Simulation summary

crystal, symmetry, case, method, result
cubic CaPtGe, No. 198, -, DFT-r2SCAN, Poisson's ratio (Hill average) 0.424
hexagonal BaPtBi, No. 187, "La_Ba defect, substituted fraction x = 1/8", SOGGA, substitution energy -0.37 eV